First-principles data

LDA predicts that monoclinic SnCdI$_2$Br$_2$ (space group C2/m, #12) has a cell volume per atom of 33 Å³/atom.

optB88-vdW predicts that tetragonal PdCoGe (100) (space group P4/nmm, #129) (8.9 Å film) has a work function of 4.7 eV.

PBEsol predicts that orthorhombic TaTiSi$_4$ (space group F222, #22) has an a of 4.777 Å, a unit-cell edge length b of 8.249 Å and a c of 8.567 Å.

PBEsol predicts that A15 Nb$_3$Si (space group Pm$\bar{3}$n, #223) (remark: doubtful) has a density of states N(E) averaged over approximately E$_F$ ± 0.4 eV of 1.026 states/eV per atom.

HSE06 gives a (001) slab of erlichmanite (OsS$_2$) (11.3 Å film) a CBM depth below vacuum of 4.4 eV.

PBE gives a Pb dopant on an In site (Pb$_\text{In}$) (next to 3 As and 1 P) in trigonal GaInPAs (space group P3m1, #156) (1 in 8) (remark: doubtful: it includes the strain energy of another functional's geometry) an energy of substitution of 1.1 eV.

WC predicts that L12 Zn$_3$Ti has a theoretical band gap E$_g$ of 0.0 eV.

PBE gives tetragonal NbTa$_2$B$_2$ (space group P4/mbm, #127) a density of states N(E) averaged over approximately E$_F$ ± 0.4 eV of 0.296 states/eV per atom and a formation energy referenced to the P4/mbm phases of Nb$_3$B$_2$ and Ta$_3$B$_2$ of 1.826 meV/atom.

PBE gives a (001) film of Pd (about 10 Å thick) a work function of 5.1 eV.

PET-MAD-S 1.6 (machine-learned potential) predicts that In3GaAs2Sb2 (space group Fmm2) has a cell volume per atom of 30 Å³/atom.

PBEsol+D3(BJ) gives an atomically thin sheet of trigonal ordered InSe$_{0.5}$S$_{0.5}$ (space group P$\bar{3}$m1, #164) (3 layers) (remark: doubtful) an ionisation energy of 5.9 eV.

PBEsol predicts that rhombohedral ordered InAs$_{0.6}$Sb$_{0.4}$ (11$\bar{2}$0) (space group R3m, #160) (8.9 Å film) has a CBM depth below vacuum of 4.0 eV.

PBEsol gives cubic CuNi$_2$Te$_4$ (space group Fd$\bar{3}$m, #227) (remark: doubtful) a formation energy from the elements of -0.1 eV atom⁻¹.

r2SCAN gives rhombohedral ordered Mg$_{0.5}$Zn$_{0.5}$O (11$\bar{2}$0) (space group R3m, #160) (6.4 Å film) (remark: doubtful: it includes the strain energy of another functional's geometry) a specific surface energy of 1.4 J m-2.

PBE predicts that the (110) surface of CuAlTe2 (space group I-42d) (6.5 Å film) has a mean nearest-neighbor separation of 2.586 Å, a film thickness (nucleus to nucleus) of 4.978 Å and a shortest interatomic distance of 2.557 Å.

PET-OMat-S (machine-learned potential) predicts that MnP-type MoAs (space group Pnma) has a cell volume per atom of 16 Å³/atom.

LDA gives hexagonal FeMnAs (space group P$\bar{6}$2m, #189) a density of states N(E) averaged over approximately E$_F$ ± 0.4 eV of 0.691 states/eV per atom, a near-E$_F$ spin polarization of -44.32 % and a maximum local spin moment of 2.912 Bohr magnetons. Experimentally, FeMnAs (tetragonal, P4/nmm) has an ordered moment of 3.6 μB (for Mn, 290 K).

r2SCAN predicts that a Pb dopant on an In site (Pb$_\text{In}$) in trigonal AlInScN$_3$ (space group P3m1, #156) (1 in 4) (remark: doubtful: the moment doesn't fit the electron count, so bands are partly filled on this k-mesh) has a theoretical largest spacing between adjacent energy levels near the Fermi level of 0.528 eV and a theoretical occupied-unoccupied gap of 0.000 eV.

PBE gives a Ti dopant on a Sc site (Ti$_\text{Sc}$) in tetragonal ordered Sc$_{0.8}$In$_{0.2}$N (space group I4/m, #87) (1 in 12) an energy of substitution of 0.9 eV.

PBEsol+D3 predicts that trigonal SnO$_2$ (0001) (space group P3$_2$21, #154) (10.4 Å film) has a CBM depth below vacuum of 5.5 eV. In experiments on SnO2 (rutile, P42/mnm), the electron affinity is 4.5 eV (approximate, from conduction band minimum versus vacuum).

PBEsol gives a neutral N vacancy defect (Vac$_\text{N}$) in rhombohedral Ti$_2$NO (space group R$\bar{3}$m, #166) (28-atom cell, from the pure elements) a formation enthalpy of 3.9 eV.

PBE predicts that orthorhombic VTaIn$_2$O$_8$ (space group Amm2, #38) (remark: doubtful) has an electron effective mass of 2.25 m_e.

PBEsol predicts that orthorhombic Ni$_2$Ge (010) (7.6 Å film) has a density of states N(E) averaged over approximately E$_F$ ± 0.2 eV of 0.632 states/eV per atom.

SevenNet-l3i5 (machine-learned potential) gives monoclinic ordered W$_{0.5}$Mo$_{0.5}$Si$_2$ (space group C2/m, #12) a bulk modulus B$_0$ of 212 GPa.

PBE predicts that a (10$\bar{1}$0)-oriented slab of Ti (about 11 Å thick) has a work function of 3.5 eV.

PBEsol predicts that monoclinic Cu$_3$In$_2$ScO$_6$ (space group C2/m, #12) has a cell volume per atom of 13 Å³/atom.

GFN1-xTB (tight binding) gives zincblende Si$_{0.5}$Ge$_{0.5}$ (space group F$\bar{4}$3m, #216) a cell volume per atom of 23 Å³/atom.

PET-OMAD-S (machine-learned potential) gives cubic SnRbCsBr$_6$ (space group F$\bar{4}$3m, #216) a bulk modulus B$_0$ of 11 GPa.

PBE gives trigonal Ga$_2$AsBi (11$\bar{2}$0) (space group P3m1, #156) (6.5 Å film) an ionisation energy of 4.6 eV.

PBEsol gives the (010) surface of CrPd3Co2O6 (space group C2/m) (4.3 Å film) a near-E$_F$ spin polarization of -17.02 % and a maximum local spin moment of 1.881 Bohr magnetons.

LDA predicts that Ti substituting for Ta in Li2TaNbO6 (space group R3) (1 in 4) has a maximum local spin moment of 0.126 Bohr magnetons.

LDA predicts that an atomically thin sheet of trigonal PtS$_2$ (space group P$\bar{3}$m1, #164) (1 layer) has a theoretical lowest direct band-gap energy E$_{dir}$ of 1.836 eV.